Task: estimate the DFT-LDA result for FePtNi (I4mm) (+0.8% biaxial strain in the (110) plane).
Answer: net moment 1.18 μB/atom